First-principles data

LaRhO3 (Pnma)
functional: r2SCAN+rVV10
energy of formation: -2.46 eV/atom

Li2Cd13Sn2Te16 (lithium cadmium tin telluride) (P-42m)
functional: DFT-HSE06
calculated band gap: 0.78 eV

RbCaAu2As2 (P63/mmc)
functional: DFT-r2SCAN
energy of formation: -0.74 eV/atom

La2MoO6 (lanthanum molybdenum oxide) (I-42m)
functional: DFT-HSE06
energy of formation: -2.94 eV/atom

K3NaIr8Zn4Ge8 (P4mm)
functional: r2SCAN+rVV10
density: 8.98 g/cm³
energy above competing phases: 157 meV/atom
cohesive energy: 4.50 eV/atom
states at Fermi level: 0.25 per eV per atom

ZnHfZrN3 (zinc hafnium zirconium nitride) (Cm), neutral zinc vacancy defect, Zn-rich
functional: DFT-r2SCAN
defect formation energy: -0.21 eV

CsNiV3O9 (cesium nickel vanadium oxide) (P-6c2)
functional: DFT-r2SCAN
mean surface energy of the equilibrium shape: 0.42 J/m²
flatness of the equilibrium shape: 1.55
elongation of the equilibrium shape: 1
formation energy of a 5 nm particle: -2.309 eV per atom

BeNa2SiSe4 (Pc)
functional: r2SCAN, without spin-orbit coupling, over all directions
mean electron mass: 1.61 m_e

TmZrGa4 intermetallic (I-4m2)
functional: DFT-r2SCAN
volume: 18.6 Å³/atom

CaCuF4 (calcium copper fluoride) (I4/mcm)
functional: r2SCAN+U
calculated band gap: 3.78 eV

Ba16O17 (I4/mmm)
functional: DFT-r2SCAN
density: 5.92 g/cm³
energy above competing phases: 10 meV/atom
cohesive energy: 5.14 eV/atom

ThHfO4 (C2/c)
functional: r2SCAN+rVV10
net moment: 0.00 μB/atom

TcW7TaLu15O48 (P1)
functional: DFT-r2SCAN
remark: the magnetic order is undecided
net moment: 0.04 μB/atom

Sr3O2F2 (R-3m)
functional: DFT-r2SCAN
energy of formation: -3.47 eV/atom

FeAlN2 (iron aluminum nitride) (Pna2_1)
functional: DFT-r2SCAN
density: 4.23 g/cm³
energy above competing phases: 62 meV/atom
cohesive energy: 5.29 eV/atom

RbNaTlGaF6 (F-43m)
functional: DFT-r2SCAN
hole self-trapping energy: 1.18 eV
depth of the self-trapped hole's level: 2.81 eV

MgZn7O8 (magnesium zinc oxide) (P3m1)
functional: derived from a search for surface states (r2SCAN)
remark: may differ on a face or cut of like energy
share of the crystal's semilocal gap that the face keeps: 74 %

CsGdO2 (cesium gadolinium oxide) (P6_3/mmc)
functional: DFT-HSE06
calculated least direct gap: 4.20 eV
calculated band gap with spin-orbit coupling: 4.16 eV

Ba2NiNbO6 (barium nickel niobium oxide) (R3m)
functional: r2SCAN+U
volume: 13.3 Å³/atom

ThPd5AgLaS8 (Pmm2)
functional: DFT-PBEsol
energy of formation: -0.99 eV/atom

PbCoMnF6 (P312), ion: F, by: vacancy, directions: 3
functional: HSE06 (on a learned potential's structures, which DFT didn't relax again where its forces were small, with any size correction from that potential's own relaxations, and in HSE06's lattice)
migration barrier for F by vacancies in all three directions, by HSE06: 0.73 eV

Be2LiBO4 (Pnma)
functional: DFT-r2SCAN
energy of formation: -2.75 eV/atom

Al3LiAs2Se2 (P-4m2)
functional: r2SCAN+rVV10
density: 3.61 g/cm³
energy above competing phases: 14 meV/atom
cohesive energy: 3.96 eV/atom

Hf4MoGe3 (hafnium molybdenum germanide) (I4/mcm), (301)-oriented surface
functional: DFT-r2SCAN
surface energy: 2.02 J/m2

Hf8Na2C7O2 (R-3m), (0001)-oriented surface
functional: r2SCAN+rVV10
surface energy: 0.58 J/m2

Tl2SrO4 (thallium strontium oxide) (Pnma), element: O, hole: whole
functional: r2SCAN, with a whole hole
first inflection of the O K edge with a whole hole: 529.7 eV
first peak of the O K edge with a whole hole: 530.4 eV
cross-section at the first peak of the O K edge with a whole hole: 0.902 Mb
tallest peak of the O K edge with a whole hole: 535.3 eV

double perovskite MgLa2GeO6, (10-14)-oriented surface
functional: DFT-r2SCAN
ionization energy: 6.32 eV

ScIn2F7 (scandium indium fluoride) (Cm), (201)-oriented surface
functional: DFT-r2SCAN
surface energy: 0.31 J/m2

Mg17Cd5Be2Te23 (magnesium cadmium beryllium telluride) (Amm2)
functional: r2SCAN+rVV10
energy of formation: -0.82 eV/atom

Na2Ni2Mo3O12 (sodium nickel molybdenum oxide) (C2/c)
functional: r2SCAN+U
bulk modulus: 54 GPa

Cd2Sn3S8 (cadmium tin sulfide) (R-3m)
functional: HSE06+D3
volume: 22.3 Å³/atom

Ni2Zn2Ge (nickel zinc germanide) (P-3m1), (10-10)-oriented surface, no spin
functional: DFT-r2SCAN
work function: 4.62 eV